Calculated properties

## wurtzite zinc monoselenide
DD-PBE0 results
calculated widest gap near the Fermi level: 2.429 eV
calculated gap between filled and empty levels: 2.429 eV
measured: band gap = 2.8 eV (wurtzite, 0 K, direct)

## Ba1 Ce2 S5 Zn1 (I4/mcm)
HSE results
remark: doubtful
calculated widest gap near the Fermi level: 1.615 eV